Calculations on a neutral Se vacancy in Ga2TeSe (P-6m2) (32-atom cell, from the pure elements) with DFT (LDA) (remark: doubtful: it includes the strain energy of another functional's geometry) yield a formation energy of 2.89 eV. Calculations on a neutral Zr monovacancy (site 2 of 2) in AlCuZr (P6̄m2, No. 187) (36 atoms per supercell, pure elements as reference) with DFT-HSE06 (remark: doubtful: it includes the strain energy of another functional's geometry) yield a formation energy of 3.68 eV. With DFT-r2SCAN, we obtain for a neutral Be monovacancy in As₃Be₄Na (P4/mmm, No. 123) (64 atoms per supercell, pure elements as reference) a formation energy of 1.01 eV. Calculations on a neutral Pt-on-Ca antisite defect in CaO₄Pt₂ (P4₂/mmc, No. 131) (28 atoms per supercell, pure elements as reference) with DFT-HSE06 (remark: doubtful: it includes the strain energy of another functional's geometry) yield a formation energy of 6.38 eV.